Calculations on La on Hf's site next to Si on Hf's site in HfO2 [Pca21] (charge 0, spin 1/2, about C1 symmetry, nucleus: O with 1 Si at 1.70 Å, 1 Hf at 2.23 Å and 1 La at 2.59 Å, 2.09 Å from the atom with the most spin) with PBEsol on HSE06 geometries (remark: a lower, rearranged state exists; the electron may be partly the host's own) yield an isotropic ¹⁷O hyperfine constant A_iso of -60.1 MHz, an electron–nuclear dipolar coupling constant T for ¹⁷O (A∥ = A_iso + 2T) of -50.0 MHz, a ¹⁷O NQCC of 5.97 MHz and a net unpaired spin inside the atomic Voronoi polyhedron of 0.312 electrons.